Computed values

DFT-HSE06 run on BaUO4 [Pbcm], neutral v_O center (site 2 of 3), 24-atom supercell finished: theoretical ε(lowest unoccupied) − ε(highest occupied) = 1.540 eV, total spin magnetic moment of the cell = 2 Bohr magnetons, highest spin moment of any atom = 0.922 Bohr magnetons
DFT-HSE06 run on In7AlPAs7 [Pmm2], neutral P_In center (site 4 of 7), 32-atom supercell finished: theoretical ε(lowest unoccupied) − ε(highest occupied) = 0.000 eV